Simulation summary

With vdW-DF2, we obtain for the (11$\bar{2}$0) face of Ga$_{5}$Sr in P6/mmm (9.1 Å film) (remark: doubtful: it includes the strain energy of another functional's geometry) a surface energy of 0.39 J/m2. Calculations on TaNbInC in P-6m2 with PBEsol yield a density of states within about 0.4 eV of the Fermi level of 0.416 states/eV per atom. Calculations on Au$_{2}$NiZn$_{2}$ in C2/m with SevenNet-l3i5 (machine-learned potential) (remark: without LO-TO splitting) yield a highest zone-center phonon of 193 cm-1. With HSE06, we obtain for a substitutional zirconium impurity at the platinum site in MnP-type PtSi (12.5% Zr) a density of states within about 0.4 eV of the Fermi level of 0.278 states/eV per atom. With PBEsol+DMFT, we obtain for BaSr2RuO5 in Imm2 a largest lasting moment of a d shell in the paramagnet of 1.207 μB, a largest instantaneous moment of a d shell of 1.826 μB and a mass enhancement of the quasiparticles of 2.844. Calculations on a substitutional palladium impurity at the gold site (site 1 of 2) in Ag$_{2}$Au in P$\bar{6}$2m (1 in 9) with r2SCAN yield a density of states within about 0.4 eV of the Fermi level of 0.269 states/eV per atom. With PET-OMAD-S (machine-learned potential), we obtain for Ba$_{2}$GaSe in Cmcm (remark: without LO-TO splitting) a highest zone-center phonon of 162 cm-1. With PBEsol, we obtain for the (110) face of antifluorite Li$_{2}$S in Fm$\bar{3}$m (16.0 Å film) an ionization potential of 5.39 eV. With PBEsol, we obtain for a neutral hydrogen interstitial defect in La$_{9}$ScSn$_{2}$ in P4/mmm (24-atom cell) a largest shift of a host atom of 0.073 Å. With r2SCAN, we obtain for a substitutional germanium impurity at the copper site in rhombohedral perovskite CuLaO$_{3}$ (1 in 8) a lattice constant a of 5.496 Å, a lattice constant c of 13.22 Å, a mean distance from the doped site to its 6 nearest neighbours of 1.889 Å and a change in volume per atom of 0.600 %. With PBEsol, we obtain for the (110) face of CoNiPt$_{4}$ in P4/mmm (3.8 Å film) a work function of 5.60 eV. With PBEsol, we obtain for a neutral Al vacancy (8-fold site) in RhCu2Al3 in P-3m1 (36-atom cell) a density of states within about 0.4 eV of the Fermi level of 0.264 states/eV per atom.